Calculated properties

rVV10 run on Hf₂TiSe₆ in P3̄1m finished: K0 = 36 GPa
MGGAC run on RbTeS₂ in P1 (remark: doubtful) finished: hole effective mass mh* harmonically averaged over directions = 1.106 mₑ
r2SCAN+D4 run on Ba₂AgSbO₆ in I4/m, (100) facet, 8.4 Å film finished: ionization potential (IP) = 5.8 eV
r2SCAN+SOC run on Ti2Ge in I4/mmm, (001) surface, 21.4 Å film finished: vacuum work function = 3.6 eV
PBEsol+DMFT run on CrMnRuSb in F4̄3m, (110) facet, 8.6 Å film finished: largest local d moment surviving at long times in the paramagnet = 3.962 Bohr magnetons, maximum equal-time d-shell moment = 4.111 Bohr magnetons
vdW-DF3-opt2 run on rock-salt NbC in Fm3̄m, Ba atom occupying a Nb lattice site, 1 in 16 finished: N(E) within ~0.4 eV of EF = 0.375 states/eV per atom
SCAN+rVV10 run on TlBr2I in P63/mmc, Te substituting for I, 1 in 8 (remark: doubtful: it includes the strain energy of another functional's geometry) finished: substitution energy = 1.2 eV
r2SCAN run on TiPdCuIn in F4̄3m, (110) facet, 11.1 Å film finished: vacuum work function = 4.4 eV
r2SCAN run on Ag4In in R-3m, (10-11) surface, 7.7 Å film finished: N(E) within ~0.2 eV of EF = 0.323 states/eV per atom
BEEF-vdW run on Ba₂Pd₆BSb in C2/m (remark: doubtful: the average over energy may be far from the value at the Fermi level itself, and can even change the other way) finished: N(E) within ~0.4 eV of EF = 0.507 states/eV per atom
MS0 run on Mg2Zn3STe4 in R3m, (11-20) surface, 6.4 Å film finished: ionization potential (IP) = 5.5 eV
HSE06 run on Zr2TiC2 in C2/m finished: calculated E_gap = 0.0 eV
PBEsol run on ZrPd₂Au in I4/mmm finished: K0 = 189 GPa
HISS run on PbCdSn₂Te₄ in C2/m, (010) facet, 11.1 Å film finished: calculated minimum direct energy gap = 0.826 eV
vdW-DF-cx run on W₇Ni₆ in R3̄m finished: calculated E_gap = 0.0 eV
PBEsol+DMFT run on Sc3CoIn2 in P4/mmm, (110) surface, 6.7 Å film finished: calculated E_gap = 0.0 eV
BEEF-vdW run on Zr5TaZn4 in P4/mmm, (110) surface, 4.7 Å film finished: vacuum work function = 3.9 eV
PBEsol run on LaNb2Al4 in I4/mmm, (100) surface, 10.5 Å film finished: vacuum work function = 4.2 eV
PBEsol run on Hf₃Co₈Cu in R3m, neutral vacancy on the Co sublattice (site 2 of 4), 36-atom cell finished: N(E) within ~0.4 eV of EF = 1.221 states/eV per atom, spin polarization P close to the Fermi level = -34.06 %, cell spin magnetic moment = 15.85 Bohr magnetons, largest local spin magnetic moment μ_spin = 0.960 Bohr magnetons
N12 run on Si₅C in Cm, Sb atom occupying a Si lattice site (site 3 of 10), 1 in 30 finished: substitution energy = 1.6 eV
HSE06 run on LiC₂O₂ in C2/m, P atom occupying a C lattice site (site 2 of 2), 1 in 20 finished: calculated maximum bandgap in the neighbourhood of the Fermi energy = 1.876 eV, calculated energy gap between occupied and unoccupied states = 1.876 eV, cell spin magnetic moment = 1 Bohr magnetons, largest local spin magnetic moment μ_spin = 0.125 Bohr magnetons
r2SCAN run on Mg₂Zr₂Cd in I4/mmm finished: atomic volume = 22 Å^3/atom
HISS run on MnFe5CoGe in Pm finished: calculated E_gap = 0.0 eV
HSE06 run on WRh₃ in P6₃/mmc, (101̄0) facet, 4.7 Å film finished: N(E) within ~0.2 eV of EF = 0.908 states/eV per atom
BLYP+D3(BJ) run on Sb₂SeTe₂ in P1̄, neutral vacancy on the Te sublattice (site 1 of 3), 30-atom cell, from the pure elements (remark: doubtful: it includes the strain energy of another functional's geometry) finished: formation enthalpy = 1.7 eV
PBEsol run on SrCa₂LaRu in P4/mmm, neutral La-on-Ru antisite defect, 30-atom cell finished: N(E) within ~0.4 eV of EF = 0.884 states/eV per atom
LDA run on MgAg2AsS4 in I-4, neutral As vacancy, 32-atom cell finished: N(E) within ~0.4 eV of EF = 0.310 states/eV per atom
r2SCAN+SOC run on Y6P3TeSe2 in P-1, As substituting for P (site 2 of 2), 1 in 9 finished: N(E) within ~0.4 eV of EF = 0.320 states/eV per atom
vdW-DF-cx run on MgGeO₃ ilmenite, C atom occupying a Ge lattice site, 1 in 8 (remark: doubtful: it includes the strain energy of another functional's geometry) finished: substitution energy = 3.4 eV
LDA run on Mn₃Fe, thin film exposing the (0001) face, about 12 Å thick ({0001} on the underlying hexagonal axes) finished: N(E) within ~0.2 eV of EF = 1.104 states/eV per atom
LDA run on ordered InAs₀.₄Sb₀.₆ in R3̄m, (112̄0) facet, 8.2 Å film finished: vacuum work function = 4.7 eV
r2SCAN+D3(BJ) run on 1T-HfTe₂ in P3̄m1, Ag atom occupying a Hf lattice site, 1 in 9 finished: a = 3.974 Å, c lattice constant = 6.626 Å, average distance from the impurity site to the 6 nearest atoms = 2.938 Å, lattice volume change on a per-atom basis = -2.007 %